First-principles data

1. BaMg2Bi2 [I4/mmm]: r2SCAN meta-GGA hole effective mass (harmonic mean over directions) 0.183 m_0
2. Ba2SrAu [P4/mmm], La substituting for Ba, 1 in 16: AM05 (remark: doubtful: it includes the strain energy of another functional's geometry) substitution energy E_sub 0.22 eV